r²SCAN gives the PdAs2–ZnO(10-10) interface an interface energy of 1.36 J/m².

r2SCAN+rVV10 with HSE06 band edges predicts that vacancy-ordered double perovskite Cs2ZrCl6(111) contacted by D03 Fe3Al(111) (remark: this method failed a lab check: a barrier's change between two metals on one substrate) has an electron barrier of 0.58 eV and a hole barrier of 4.34 eV.

r2SCAN with HSE06 band edges gives the Rh–ZnTe(001) interface (remark: this method failed a lab check: a barrier's change between two contacts on one III–V crystal; this method failed a lab check: a barrier's change between two nitrides or other such compounds on Si or Ge) an electron barrier of 1.41 eV and a hole barrier of 0.55 eV.

r2SCAN+rVV10 predicts that a tetragonal Ti3Ge(100)/monoclinic Pd7Se2(10-1) junction has a work of separation of 4.14 J/m², a shortest distance across of 2.37 Å and a contact potential of -1.63 eV.

r2SCAN+rVV10 with HSE06 band edges gives W(110) on top of LaGaO3(100) (remark: the interface didn't stay intact) an electron barrier of 1.57 eV.

r²SCAN predicts that amorphous B0.8Ti0.2O1.6 on 4H-SiC (remark: a learned potential made the glass) has an insulator density of 1.938 g/cm³ and an insulator's optical permittivity of 2.440.

r2SCAN+rVV10 predicts that P4mm BaTiO3(100) on Fm-3m RbCl(100) has a work of separation of 0.47 J/m², a shortest distance across of 2.54 Å and an interface dipole of 0.99 eV.

HSE06 with spin–orbit coupling gives the junction between In0.3125Al0.25Ga0.4375As and InP, pseudomorphic on InP(110) an electron barrier from the first layer into the second of 0.045 eV, a hole barrier from the first layer into the second of 0.388 eV, a computed first layer's gap of 0.952 eV and a computed second layer's gap of 1.384 eV.

r2SCAN+rVV10 predicts that the PdBi2–1L-phosphorene interface has a unrelaxed work of separation of 0.430 J/m², a spacing of 3.398 Å, a work function of the contact of 3.826 eV and a change of vacuum level on adding the sheet of 0.546 eV.

r2SCAN+rVV10 predicts that Sn(100) on top of LaPO4(010) has a spacing of 2.34 Å.

dielectric-dependent PBE0 predicts that the GaN–amorphous B0.7Hf0.3O1.65 interface (remark: a learned potential made the glass) has a computed insulator gap of 8.390 eV.

r2SCAN+rVV10 with HSE06 band edges gives P4/mbm Hf3Si2(111) on R-3m RbTbS2(10-11) (remark: this method failed a lab check: a barrier's change between two metals on one substrate; 4f levels left out) an electron barrier of 0.22 eV and a hole barrier of 2.90 eV.

r2SCAN+rVV10 gives a rutile RuO2(101)/orthorhombic TaVO5(100) junction (remark: this method failed a lab check: work of separation) a work of separation of 0.43 J/m².

r2SCAN+rVV10 with HSE06 band edges predicts that the RuAl(110)–1L-h-BN interface has an electron barrier of 2.991 eV and a hole barrier of 2.63 eV.

r2SCAN+rVV10 gives an anti-ThCr2Si2-type Gd2BiO2(001)/cubic RuSi(110) junction (remark: this method failed a lab check: work of separation) a work of separation of 2.85 J/m².

dielectric-dependent PBE0 gives the 4H-SiC–amorphous Sm0.9Zr0.1O1.55 interface (remark: a learned potential made the glass; 4f levels left out) a computed insulator gap of 5.273 eV.

r2SCAN+rVV10 predicts that F-43m BN(110) on monolayer HfS2 (remark: this method missed its lab check) has a static permittivity of the film along the normal of 7.14.

r2SCAN+rVV10 with HSE06 band edges gives the cubic SrTiO3(100)/tetragonal Cu2CdSnS4(001) interface a valence offset (film less substrate) of -1.46 eV and a conduction offset (film less substrate) of 0.81 eV.

r2SCAN+rVV10 gives P21/c XeF4(10-2) on F-43m GaN(110) a work of separation of 2.31 J/m², a shortest distance across of 1.47 Å and an interface dipole of 2.12 eV.

r2SCAN+rVV10 gives a monoclinic TaSb2(20-1)/orthorhombic GdAlO3(001) junction (remark: this method failed a lab check: work of separation) a work of separation of 0.60 J/m².

r²SCAN gives B in place of Ge or Si at the interface of NiSi0.5Ge0.5(010) on Si0.5Ge0.5(001) (1.62×10¹⁴ per cm²) (remark: an idealized interface; this method failed its lab check) a segregation energy (from the interior of Si0.5Ge0.5) of -0.92 eV, a segregation energy (from the interior of NiSi0.5Ge0.5) of -0.90 eV and a partition energy (inside NiSi0.5Ge0.5 less inside Si0.5Ge0.5) of -0.01 eV.

r2SCAN+rVV10 predicts that a perovskite CaSnO3(001)/tetragonal HgCdTe2(100) [zincblende (110)] junction has a work of separation of 0.58 J/m², a shortest distance across of 2.20 Å and an interface dipole of -0.12 eV.

r²SCAN predicts that the TaB–GaP(001) interface has an interface energy of 1.84 J/m².

r2SCAN+rVV10 predicts that Fddd TiGe2(010) on Pnma PbCl2(001) (remark: this method failed a lab check: work of separation) has a work of separation of 0.68 J/m².